Computed values

AlV2O5 (C2/c) was studied in r²SCAN+U, where its largest altermagnetic splitting between spin-up and spin-down bands equals 0.58 eV, its average AM spin splitting equals 0.121 eV and its energy of the lowest non-altermagnetic order relative to the lowest altermagnetic order equals 0.0 meV per magnetic atom.
brownmillerite Sr2Co2O5 (#62) was studied in r²SCAN+U, where its largest altermagnetic splitting between spin-up and spin-down bands equals 0.14 eV, its average AM spin splitting equals 0.020 eV and its energy of the lowest non-altermagnetic order relative to the lowest altermagnetic order equals 14.3 meV per magnetic atom.
Within r²SCAN+U, Mn(NO3)2 (#205) is found to have a largest altermagnetic splitting between spin-up and spin-down bands of 0.02 eV, an average AM spin splitting of 0.006 eV and an energy of the lowest non-altermagnetic order relative to the lowest altermagnetic order of 0.0 meV per magnetic atom.
Within r²SCAN+U, AgFeF5 (#15) is found to have a largest altermagnetic splitting between spin-up and spin-down bands of 0.09 eV, an average AM spin splitting of 0.016 eV and an energy of the lowest non-altermagnetic order relative to the lowest altermagnetic order of 11.3 meV per magnetic atom.
Ca2Y2MnFeZr2O12 (#9) was studied in DFT (r2SCAN), where its largest altermagnetic splitting between spin-up and spin-down bands equals 0.25 eV, its average AM spin splitting equals 0.080 eV and its energy of the lowest non-altermagnetic order relative to the lowest altermagnetic order equals 22.5 meV per magnetic atom.
Within r²SCAN+U, Fe2VO5 (C2/c) is found to have a largest altermagnetic splitting between spin-up and spin-down bands of 0.46 eV and an energy of the lowest non-altermagnetic order relative to the lowest altermagnetic order of 18.4 meV per magnetic atom.
Within r²SCAN+U, CrSbO4 (#109) is found to have a largest altermagnetic splitting between spin-up and spin-down bands of 0.40 eV, an average AM spin splitting of 0.073 eV and an energy of the lowest non-altermagnetic order relative to the lowest altermagnetic order of 0.0 meV per magnetic atom.
YMoO3 (#62) was studied in r²SCAN+U, where its largest altermagnetic splitting between spin-up and spin-down bands equals 0.17 eV, its average AM spin splitting equals 0.023 eV and its energy of the lowest non-altermagnetic order relative to the lowest altermagnetic order equals 3.8 meV per magnetic atom.
LiNbO3-type FeScO3 (R3c) was studied in DFT (r2SCAN), where its largest altermagnetic splitting between spin-up and spin-down bands equals 0.11 eV, its average AM spin splitting equals 0.023 eV and its energy of the lowest non-altermagnetic order relative to the lowest altermagnetic order equals 73.5 meV per magnetic atom.
Ho2Cu2O5 (#33) was studied in DFT (r2SCAN), where its largest altermagnetic splitting between spin-up and spin-down bands equals 0.04 eV, its average AM spin splitting equals 0.004 eV and its energy of the lowest non-altermagnetic order relative to the lowest altermagnetic order equals 0.4 meV per magnetic atom.
Within DFT (r2SCAN), BaMnO3 (#187) is found to have a largest altermagnetic splitting between spin-up and spin-down bands of 0.05 eV, an average AM spin splitting of 0.006 eV and an energy of the lowest non-altermagnetic order relative to the lowest altermagnetic order of 5.0 meV per magnetic atom.
Within r²SCAN+U, Cu3Be2O5 (#131) is found to have a largest altermagnetic splitting between spin-up and spin-down bands of 0.97 eV and an average AM spin splitting of 0.346 eV.
Mn2SiO4 (I-42d) was studied in DFT (r2SCAN), where its largest altermagnetic splitting between spin-up and spin-down bands equals 0.13 eV, its average AM spin splitting equals 0.025 eV and its energy of the lowest non-altermagnetic order relative to the lowest altermagnetic order equals 15.4 meV per magnetic atom.
Cr2GeO5 (#15) was studied in DFT (r2SCAN), where its largest altermagnetic splitting between spin-up and spin-down bands equals 0.26 eV, its average AM spin splitting equals 0.048 eV and its energy of the lowest non-altermagnetic order relative to the lowest altermagnetic order equals 1.6 meV per magnetic atom.
AcCoO3 (C2/c) was studied in r²SCAN+U, where its largest altermagnetic splitting between spin-up and spin-down bands equals 0.42 eV, its average AM spin splitting equals 0.101 eV and its energy of the lowest non-altermagnetic order relative to the lowest altermagnetic order equals 0.0 meV per magnetic atom.
Within DFT (r2SCAN), MnMoTeO6 (#18) is found to have a largest altermagnetic splitting between spin-up and spin-down bands of 0.08 eV, an average AM spin splitting of 0.019 eV and an energy of the lowest non-altermagnetic order relative to the lowest altermagnetic order of 0.0 meV per magnetic atom.
Within r²SCAN+U, LaCoO3 (Pnma) is found to have a largest altermagnetic splitting between spin-up and spin-down bands of 0.21 eV and an average AM spin splitting of 0.022 eV.
Within r²SCAN+U, perovskite DyVO3 is found to have a largest altermagnetic splitting between spin-up and spin-down bands of 0.13 eV and an average AM spin splitting of 0.012 eV.
Within r²SCAN+U, β-MnO2 is found to have a largest altermagnetic splitting between spin-up and spin-down bands of 0.62 eV, an average AM spin splitting of 0.087 eV and an energy of the lowest non-altermagnetic order relative to the lowest altermagnetic order of 0.1 meV per magnetic atom.
CoOF (#31) was studied in DFT (r2SCAN), where its largest altermagnetic splitting between spin-up and spin-down bands equals 0.49 eV, its average AM spin splitting equals 0.045 eV and its energy of the lowest non-altermagnetic order relative to the lowest altermagnetic order equals 21.8 meV per magnetic atom.
LiMnO2 (#15) was studied in r²SCAN+U, where its largest altermagnetic splitting between spin-up and spin-down bands equals 0.35 eV, its average AM spin splitting equals 0.138 eV and its energy of the lowest non-altermagnetic order relative to the lowest altermagnetic order equals 0.0 meV per magnetic atom.
Within DFT (r2SCAN), Cu2ThO4 (#88) is found to have a largest altermagnetic splitting between spin-up and spin-down bands of 0.29 eV, an average AM spin splitting of 0.053 eV and an energy of the lowest non-altermagnetic order relative to the lowest altermagnetic order of 0.3 meV per magnetic atom.
Within DFT (r2SCAN), BaCrRuH6 (#9) is found to have a largest altermagnetic splitting between spin-up and spin-down bands of 0.74 eV, an average AM spin splitting of 0.150 eV and an energy of the lowest non-altermagnetic order relative to the lowest altermagnetic order of 5.6 meV per magnetic atom.